DFT results

| Formula | Space group | Method | net magnetization [μB/atom] |
|---|---|---|---|
| tetragonal HgBr | I4/mmm | r2SCAN+D4 | 0.0 |
| tetragonal Mn2CaGe2 | I4/mmm | r2SCAN | 0.0 |
| tetragonal Mn4NaHO4 | I-4 | r2SCAN | 0.0 |
| cubic NbCsN2 | Fd-3m | r2SCAN | 0.0 |